Formula & Case & Functional & Nb-O bond length (avg.) [Å] & Shortest intermolecular d(C···H) [Å] & Shortest intermolecular H···H distance [Å] & Shortest intermolecular d(O···H) [Å] & Shortest intermolecular d(Nb···C) [Å] \\
\hline
solid Nb(acac)(OMe)4 & molecular crystal, space group Pbca, 8 formula units per primitive cell, hypothetical packing copied from the Ta analogue & rev-vdW-DF2 & 1.992 & 2.63 & 2.15 & 2.54 & 4.20 \\